[CHGNet 0.3.0 (machine-learned potential)] cubic YB6 (yttrium hexaboride) (Pm-3m), under biaxial strain of +2.25% in the (111) plane, other dimensions fixed: energy relative to the unstrained cell = 11.10 meV/atom, mean in-plane stress, positive in tension = 7.981 GPa
[PET-OMat-S+D3(BJ) (machine-learned potential)] trigonal MoS2Se2W (P3m1), under biaxial strain of +2% in the (0001) plane, other dimensions fixed: energy relative to the unstrained cell = 11.37 meV/atom, mean in-plane stress, positive in tension = 4.728 GPa
[MACE-MPA-0 (machine-learned potential)] SnSi4C2Ge3 (Cm), +1% biaxial strain in the (001) plane: energy relative to the unstrained cell = 1.345 meV/atom, mean in-plane stress, positive in tension = 1.193 GPa
[PET-OMat-S (machine-learned potential)] orthorhombic HfZrO4 (hafnium zirconate) (Pmmn), -0.8% uniaxial strain parallel to [001]: energy relative to the unstrained cell = 0.579 meV/atom, uniaxial stress, positive in tension = -2.090 GPa
[PBEsol] orthorhombic Al2TiO5 (dialuminium titanium pentaoxide) (Cmc21), +2% uniaxial strain parallel to [010]: energy relative to the unstrained cell = 3.233 meV/atom, uniaxial stress, positive in tension = 5.260 GPa
[rigid-ion Morse (force field)] orthorhombic ZrSiO4 (zirconium(IV) silicate) (Imm2), strained +3.6% in shear between [100] and [001]: energy relative to the unstrained cell = 1.495 meV/atom, shear stress = 0.532 GPa
[PBE] rhombohedral CCa2O6Si (R32), +2.4% (0001) biaxial strain: energy relative to the unstrained cell = 6.604 meV/atom, mean in-plane stress, positive in tension = 3.381 GPa
[PBE] rhombohedral GeSiSn2 (R3m), +3.6% (0001) biaxial strain: energy relative to the unstrained cell = 23.64 meV/atom, mean in-plane stress, positive in tension = 3.392 GPa